First-principles data

Q: What does PET-OMat-S (machine-learned potential) give for a two-dimensional (2D) nanosheet of hafnium(IV) telluride (HfTe2) (isotropic in-plane strain of +1%)?
A: The lowest optical phonon at the zone centre (negative if imaginary) is 57.38 cm⁻¹.

Q: What does LDA give for AlGaIn2O4 (P-3m1, No. 164)?
A: The lowest optical phonon at the zone centre (negative if imaginary) is 44.57 cm⁻¹.